According to HSE, the (100) surface of Pd3Au2AgSn6 [C2/m] (19.8 Å film) has a theoretical energy gap of 0.00 eV.